the reaction Al(N(CH3)2)(EtCp)* → Al(N(CH3)2)* + (EtCp)* on Al/Ir-terminated IrAl(110)
functional: harmonic transition-state theory on RPBE//rev-vdW-DF2
log10(k1/s⁻¹), forward step, T = 200 °C: 9.3
log10(k1/s⁻¹), forward step, T = 300 °C: 10.0
log10(k1/s⁻¹), forward step, T = 400 °C: 10.5
log10 of the reverse rate constant in s⁻¹ at 300 °C, per site at unit coverages: 6.2